Computed values

Q: What does r2SCAN+rVV10 give for LiScTeSe [P3m1]?
A: The m$_e$* is 1.10 mₑ.

Task: estimate the r2SCAN+rVV10 result for ZnYRbS$_3$ [Cmcm].
Answer: m$_e$* 0.69 mₑ

Task: estimate the r2SCAN+rVV10 result for C$_{22}$H$_{16}$F$_6$O$_2$S$_2$ [P$\bar{1}$].
Answer: m$_e$* 2.50 mₑ

Q: What does r²SCAN give for Ba2HfSnO6 [Fm-3m]?
A: The m$_e$* is 0.39 mₑ.

Task: estimate the r2SCAN+rVV10 result for TbBiI6 [C2].
Answer: m$_e$* 1.20 mₑ

Task: estimate the r2SCAN+rVV10 result for C$_{20}$H$_{40}$N$_4$P$_2$ [P$\bar{1}$].
Answer: m$_e$* 4.70 mₑ

Task: estimate the r2SCAN+rVV10 result for Sn$_3$CaCl$_8$ [R$\bar{3}$m].
Answer: m$_e$* 0.84 mₑ

Q: What does r²SCAN give for Zr$_2$ON$_2$ [P1]?
A: The m$_e$* is 0.71 mₑ.

Task: estimate the r²SCAN result for ordoñezite (zinc antimonate).
Answer: m$_e$* 0.26 mₑ

Q: What does r2SCAN+rVV10 give for PaCs$_3$Se$_4$ [Cmmm]?
A: The m$_e$* is 7.30 mₑ.

Task: estimate the r2SCAN+U result for Mn$_3$K$_2$F$_8$ [C2/m].
Answer: m$_e$* 0.58 mₑ

Q: What does r2SCAN+rVV10 give for PdGeTe$_3$ [C2/m]?
A: The m$_e$* is 0.33 mₑ.

Task: estimate the r²SCAN result for AlAg$_2$NaF$_8$ [C2/m].
Answer: m$_e$* 16.00 mₑ

Q: What does r²SCAN give for tantala [C2/m]?
A: The m$_e$* is 0.82 mₑ.

Q: What does r²SCAN give for gadolinium pyrogermanate [C2/m]?
A: The m$_e$* is 0.49 mₑ.

Task: estimate the r2SCAN+rVV10 result for CsZn2TlSb2 [P-3m1].
Answer: m$_e$* 0.26 mₑ

Task: estimate the r²SCAN result for Na$_3$H$_2$F [C2/c].
Answer: m$_e$* 0.62 mₑ

Task: estimate the r2SCAN+rVV10 result for Fr$_3$GeS$_3$ [C2/m].
Answer: m$_e$* 0.66 mₑ

Task: estimate the r2SCAN+rVV10 result for Bi$_2$GaKRb$_2$ [Ibam].
Answer: m$_e$* 0.10 mₑ

Q: What does r2SCAN+rVV10 give for C$_{15}$H$_{20}$N$_2$O$_2$ [C2]?
A: The m$_e$* is 8.70 mₑ.

Q: What does r²SCAN give for NaY(CO3)2 [C2/c]?
A: The m$_e$* is 1.20 mₑ.

Task: estimate the r²SCAN result for HgMoO4 [C2/c].
Answer: m$_e$* 0.86 mₑ

Q: What does r2SCAN+rVV10 give for ScTl$_3$Sb$_2$S$_6$ [C2/m]?
A: The m$_e$* is 0.27 mₑ.

Task: estimate the r2SCAN+U result for PbCo2V2O8 [I41cd].
Answer: m$_e$* 7.30 mₑ

Q: What does r²SCAN give for HgAsF$_6$Cl [C2]?
A: The m$_e$* is 0.49 mₑ.

Task: estimate the r2SCAN+rVV10 result for Mg$_5$Te$_4$S [P3m1].
Answer: m$_e$* 0.48 mₑ

Task: estimate the r²SCAN result for VLa$_7$O$_7$Se$_5$ [Cmcm].
Answer: m$_e$* 14.00 mₑ

Task: estimate the r2SCAN+rVV10 result for TlScGeBr6 [P312].
Answer: m$_e$* 7.10 mₑ

Task: estimate the r2SCAN+rVV10 result for titanium oxydifluoride [C222$_1$].
Answer: m$_e$* 8.70 mₑ

Q: What does r²SCAN give for Cu$_2$BaO$_3$ [Cmmm]?
A: The m$_e$* is 2.20 mₑ.

Q: What does r²SCAN give for arsenopyrite-type FeAsTe?
A: The m$_e$* is 1.90 mₑ.

Q: What does r²SCAN give for CuMgPt2O6 [Cmmm]?
A: The m$_e$* is 2.50 mₑ.